First-principles data

crystal  symmetry  case  method  remark  result
copper niobate  P-1  (1 0 0) slab, 10.9 Å film  r2SCAN+D3(BJ)  not the ground state  magnetic moment per atom 0.11 μB/atom
Zr$_2$Ru$_3$In  P4/mmm  neutral C$_{\mathrm{i}}$ center, 24-atom cell  rev-vdW-DF2  -  electronic density of states near the Fermi level (within about 0.4 eV) 0.402 states/eV per atom
MgZn$_2$S$_2$Se  Imm2  (1 0 0) slab, 9.7 Å film  rev-vdW-DF2  -  computed direct gap E$_g$,dir 2.204 eV
Ga$_5$AlAs$_5$Sb  Pm  Pb$_{\mathrm{Al}}$ center, 1 in 4  PBEsol  -  computed gap between the highest occupied and lowest unoccupied levels 0.000 eV